PBEsol on r²SCAN+rVV10 geometries gives an unsupported ultrathin film of alpha-phase Al₂O₃ (corundum, R-3c) consisting of 12 cation layers parallel to (10-10) (indexed on a 4.8 × 4.8 × 13.0 Å cell, with 2 H2O taken up on each face per 62 Å² cell) (remark: not checked against measurements) an energy relative to the bulk α (corundum, R-3c) phase and free H2O at 0 K of 194.5 meV per cation.